Calculated properties

Crystal, Symmetry, Functional, Remark, Energy of mixing from ZnAlNO and ZnInNO in the Pca21 structure [meV/atom]
ordered ZnAl₀.₅In₀.₅NO, "Pc, #7", hybrid DFT (HSE06), doubtful: it includes the strain energy of another functional's geometry, 31.00